DFT results

1. YPdAgSi2 in I-4m2, no. 119: r2SCAN per-atom electron population of the occupied Si(3p) states 3.1, occupied Si 3p band center relative to the Fermi level -3.59 eV
2. La2Pd4Al3 in Cmce: r2SCAN per-atom electron population of the occupied Al(3p) states 2.1, occupied Al 3p band center relative to the Fermi level -2.84 eV
3. Mg8Pd2In3 in Cmmm, no. 65: r2SCAN per-atom electron population of the occupied Pd(4d) states 9.7, occupied Pd 4d band center relative to the Fermi level -3.37 eV, per-atom electron population of the occupied In(5s) states 1.6, occupied In 5s band center relative to the Fermi level -5.39 eV, per-atom electron population of the occupied In(5p) states 3.1, occupied In 5p band center relative to the Fermi level -2.43 eV
4. Hf5RhSb2 in I4/mcm, no. 140: r2SCAN per-atom electron population of the occupied Hf(5d) states 3.1, occupied Hf 5d band center relative to the Fermi level -2.11 eV, per-atom electron population of the occupied Rh(4d) states 8.2, occupied Rh 4d band center relative to the Fermi level -3.25 eV, per-atom electron population of the occupied Sb(5s) states 1.4, occupied Sb 5s band center relative to the Fermi level -10.63 eV
5. EuPd2Sb2 in P4/nmm, no. 129: r2SCAN per-atom electron population of the occupied Eu(5d) states 1.6, per-atom electron population of the occupied Eu(4f) states 6.9, occupied Eu 4f band center relative to the Fermi level -0.36 eV, per-atom electron population of the occupied Pd(4d) states 9.3, occupied Pd 4d band center relative to the Fermi level -3.36 eV, per-atom electron population of the occupied Sb(5s) states 1.6
6. Zn2Mn(AsO4)2 in P-1, no. 2: r2SCAN+U per-atom electron population of the occupied Zn(3d) states 9.9, normalized first moment of the occupied Zn 3d projected density of states about the VBM -5.08 eV, per-atom electron population of the occupied Mn(3d) states 5.1, normalized first moment of the occupied Mn 3d projected density of states about the VBM -2.77 eV, per-atom electron population of the occupied As(4s) states 0.5, normalized first moment of the occupied As 4s projected density of states about the VBM -9.86 eV
7. La2CoNi3Ge4 in P-4m2, no. 115: r2SCAN per-atom electron population of the occupied La(5d) states 2.3, occupied La 5d band center relative to the Fermi level -2.81 eV, per-atom electron population of the occupied La(4f) states 0.2, occupied La 4f band center relative to the Fermi level -1.80 eV, per-atom electron population of the occupied Co(3d) states 7.8, occupied Co 3d band center relative to the Fermi level -2.13 eV
8. BaGe2S5 in Fd-3m, no. 227: r2SCAN+rVV10 per-atom electron population of the occupied Ba(5p) states 6.0, normalized first moment of the occupied Ba 5p projected density of states about the VBM -12.00 eV, per-atom electron population of the occupied Ge(4s) states 1.2, normalized first moment of the occupied Ge 4s projected density of states about the VBM -9.94 eV, per-atom electron population of the occupied Ge(4p) states 2.2, per-atom electron population of the occupied S(3p) states 4.7
9. Sr2NiAuAs2 in P-6m2, no. 187: r2SCAN per-atom electron population of the occupied Ni(3d) states 9.1, occupied Ni 3d band center relative to the Fermi level -1.01 eV, per-atom electron population of the occupied Au(5d) states 9.7, occupied Au 5d band center relative to the Fermi level -5.12 eV, per-atom electron population of the occupied As(4s) states 1.7, occupied As 4s band center relative to the Fermi level -11.04 eV
10. Rh5Ga2P in Pbam, no. 55: r2SCAN per-atom electron population of the occupied Rh(4d) states 8.3, occupied Rh 4d band center relative to the Fermi level -2.75 eV, per-atom electron population of the occupied Ga(4s) states 1.1, occupied Ga 4s band center relative to the Fermi level -7.55 eV, per-atom electron population of the occupied Ga(4p) states 2.0, occupied Ga 4p band center relative to the Fermi level -4.12 eV
11. Ca3Pt2Zn4 in C2/m, no. 12: r2SCAN per-atom electron population of the occupied Pt(5d) states 9.5, occupied Pt 5d band center relative to the Fermi level -3.06 eV, per-atom electron population of the occupied Zn(3d) states 10, occupied Zn 3d band center relative to the Fermi level -7.38 eV
12. V2MoCr2 in R-3m, no. 166: r2SCAN per-atom electron population of the occupied V(3d) states 3.9, occupied V 3d band center relative to the Fermi level -1.63 eV, per-atom electron population of the occupied Mo(4d) states 5.3, occupied Mo 4d band center relative to the Fermi level -2.57 eV, per-atom electron population of the occupied Cr(3d) states 5.2, occupied Cr 3d band center relative to the Fermi level -1.77 eV
13. MnRuIrAl in F-43m, no. 216: r2SCAN per-atom electron population of the occupied Mn(3d) states 5.5, occupied Mn 3d band center relative to the Fermi level -2.91 eV, per-atom electron population of the occupied Ru(4d) states 7.5, occupied Ru 4d band center relative to the Fermi level -2.58 eV, per-atom electron population of the occupied Ir(5d) states 8.1, occupied Ir 5d band center relative to the Fermi level -3.35 eV
14. Y6PdTe2 in Pnma, no. 62: r2SCAN+rVV10 per-atom electron population of the occupied Te(5p) states 4.5, occupied Te 5p band center relative to the Fermi level -4.23 eV
15. C17H13N3O in P-1, no. 2: r2SCAN+rVV10 per-atom electron population of the occupied N(2p) states 3.3, normalized first moment of the occupied N 2p projected density of states about the VBM -4.69 eV
16. ErRh4B4 in I41/acd, no. 142: r2SCAN per-atom electron population of the occupied Er(5d) states 2.0, occupied Er 5d band center relative to the Fermi level -3.78 eV, per-atom electron population of the occupied Rh(4d) states 8.1, occupied Rh 4d band center relative to the Fermi level -3.74 eV, per-atom electron population of the occupied B(2p) states 2.4, occupied B 2p band center relative to the Fermi level -4.99 eV